Calculated properties

Crystal & Case & Functional & Remark & Binding energy of the complex for $\mathrm{Ca_{Zr}}^{0}$ + $\mathrm{Hf_{Zr}}^{0}$ ⇌ ($\mathrm{Ca_{Zr}}$-$\mathrm{Hf_{Zr}}$)$^{0}$ (positive if bound) [eV] \\
\hline
m-zirconia & substitutional Hf impurity at the Zr site neighboring a substitutional Ca impurity at the Zr site & r2SCAN & the host may rearrange around Ca_Zr–Hf_Zr(0); the host may rearrange around Ca_Zr(0) & 0.01 \\